Calculated properties

* the gas-phase dissociation CCl2Br → CClBr + Cl: PBE0-D3(BJ)//ωB97X-D3(BJ) (remark: not checked against measurements) energy required to break the bond at T = 0 K 3.14 eV
* gaseous MgEt(OH), name: ethyl(hydroxo)magnesium: r²SCAN-D4//ωB97X-D3(BJ) (remark: not checked against measurements) IP_vert 8.64 eV, IE_ad 7.97 eV, adiabatic EA 0.34 eV, vertical detachment energy (VDE) of the anion 0.75 eV